Calculated properties

At the DFT-r2SCAN level, Ba3 Fe3 N5 (1 0 0) (P-1) shows an ionization energy of 1.97 eV.
At the DFT-r2SCAN level, Al2 Cu1 Rh3 (P4/mmm) (remark: −0.67 eV and −0.82 eV on other faces) shows an adsorption energy of H by r2SCAN of -0.55 eV.
At the r2SCANh level, Ca8Mg8(AsO4)7(PO4)F8 (C2) shows a calculated band gap of 6.22 eV.
At the DFT-r2SCAN level, C1 Os2 Zr4 (2 1 1) (Fd-3m) shows an adsorption energy of whole H2 in r2SCAN of -0.41 eV.
According to DFT-r2SCAN, Ni2Si3 (P63/mmc) has a bulk modulus of 174 GPa.
According to DFT-r2SCAN, the (001) surface of Ba3In2O5Cl2 (I4/mmm) has an ionization energy of 5.67 eV.
According to DFT-r2SCAN, In5 Pd2 Sc4 (P2/m) has a formation energy of -0.66 eV per atom.
According to DFT-r2SCAN, S1 Si1 Y2 (I41/amd) has an elongation of the equilibrium shape of 1, a flatness of the equilibrium shape of 1.01, a mean surface energy of the equilibrium shape of 0.80 J/m², a formation energy of a 5 nm particle of -1.446 eV per atom, a sphericity of the equilibrium shape of 0.81 and a share of the equilibrium shape on {001} of 33.1 %.
At the the free ion's multiplets level, NpTi2O6 (C2/m) shows a free f ion's effective moment at 300 K of 3.8 μB.
According to DFT-r2SCAN, the (023) surface of La13Ga2 (P-1) has a surface energy of 0.71 J/m².
According to DFT-PBEsol, B1 Nb5 Si3 (P63/mcm) has a magnetic moment of 0.00 μB per atom.
At the DFT-r2SCAN level, In7 La24 O48 Sc1 (0 2 1) (Cm) shows a surface energy of 0.80 J/m².